1. spinel CdAl2O4: HSE06 net spin moment 0.0 μB per atom
2. CsIClF [Cm, monoclinic]: r²SCAN density ρ 3.88 g/cc, cohesive energy 2.67 eV/atom
3. LuAuS2 [Pnma]: r²SCAN E_form -1.5 eV/atom
4. Na2Pt [I4/mcm, tetragonal]: r²SCAN density ρ 5.82 g/cc, energy relative to competing phases 9 meV atom⁻¹, N(EF) 0.33 per eV per atom
5. Sb3AsO6 [P2_1, monoclinic]: r2SCAN+rVV10 E_form -1.4 eV/atom
6. YHTe [P-6m2, hexagonal], temperature: 300, carriers: holes, doping: 19: r2SCAN's bands with HSE06's correction to the gap (with spin-orbit coupling) calculated Eg (with SOC) 2.13 eV
7. ScZn2Ge [P4/mmm, tetragonal]: r²SCAN λep⟨(ħω)²⟩ with the r²SCAN functional 114 meV², Allen-Dynes logarithmic average frequency ωln calculated with the r2SCAN functional 16.1 meV
8. GdF3 [P6_3/m, hexagonal]: r²SCAN V/N 14 Å3/atom
9. LiMgHgCd [F-43m, cubic]: r²SCAN width of the photon-energy interval showing hyperbolic behaviour 0.00 eV, C*ab 8, CIELAB lightness 88, CIELAB a* -6, b* -5, lowest principal plasma energy 7.23 eV
10. SrSb2SeF [I4/mmm, tetragonal]: r2SCAN+rVV10 E_form -1.8 eV/atom
11. Rb3NbS4 [I-43m, cubic]: r2SCAN+D3 E_form -1.4 eV/atom
12. AgTaO3 [R-3c, rhombohedral]: r²SCAN density ρ 9.23 g/cc, energy relative to competing phases -1 meV atom⁻¹, cohesive energy 6.10 eV/atom [lab value: AgTaO3 (perovskite type): density = 9.244 g/cm³ (X-ray cell volume)]
13. AgInHfBr6 [R3, rhombohedral], gap: HSE06, wavelength: 589, thickness: 500: r2SCAN with independent particles and HSE06's gap, where absorption reaches 1 per μm (remark: by direct transitions alone, 0.09 eV above the indirect gap) threshold energy hν for an absorption coefficient of 1 per micron 2.98 eV
14. Mg2PBr [I-42d, tetragonal]: r2SCAN+rVV10 V/N 27 Å3/atom
15. ScOCl [Pmmn, orthorhombic], temperature: 600, doping: 21: r2SCAN's bands with HSE06's correction to the gap (with spin-orbit coupling) calculated CBM − VBM energy difference with spin-orbit interaction (negative for overlap) 5.98 eV
16. Mn3MoO6 [R3, rhombohedral]: r2SCAN+U E_form -2.0 eV/atom